Calculated properties

DFT-r2SCAN gives the 119Sn Mössbauer parameters of La₂Rh₃PdSn₄ in P4̄m2 an average Mössbauer isomer shift (IS) referenced to CaSnO₃ or SnO₂ of 1.68 mm/s.